compound & symmetry & method & result \\
\hline
monoclinic FeTi$_{4}$S$_{8}$ & C2/m, no. 12 & r²SCAN & mean Bader basin volume (Fe) 10.5 Å³; mean Bader basin volume (Ti) 8.9 Å³; mean Bader basin volume (S) 23.5 Å³ \\
tetragonal MgZrTi$_{2}$N & P4/mmm, no. 123 & r²SCAN & mean Bader basin volume (Mg) 6.3 Å³; mean Bader basin volume (Zr) 23.1 Å³; mean Bader basin volume (Ti) 18.1 Å³; mean Bader basin volume (N) 13.9 Å³ \\